Calculated properties

* α-cristobalite SiO2(101) with 4.9 single silanols per nm², band of the Si-O stretch of OH bonded to Si and Zr (one mode per cell) at the reacting site before the step Zr-O-H* + Hf(NMe2)4 → Zr-O-Hf(NMe2)3* + HNMe2 (earlier: ZrCl4 binds at O-H and loses Cl as HCl, then H2O replaces the grafted group's Cl with OH, releasing HCl (three times)), 1.6 nm² cell: r2SCAN+rVV10 (remark: such values missed their lab check in r2SCAN+rVV10) harmonic vibrational wavenumber ν̃ 859 1/cm, harmonic frequency of the deuterated isotopologue (D replacing H) 861 1/cm